First-principles data

According to GFN1-xTB (tight binding), Ga2PAs [No. 115] (using the Al2PAs cell parameters) has a polycrystalline shear modulus in the Voigt-Reuss-Hill approximation of 37.08 GPa, a Young's modulus (Voigt–Reuss–Hill average) of 98.06 GPa, a C11 of 149.8 GPa, a C12 of 50.77 GPa, a C13 of 75.72 GPa and a C33 of 124.2 GPa. At the rSCAN level, Mn2SeTe [P-6m2] shows a net spin moment of 0.00 μB per atom.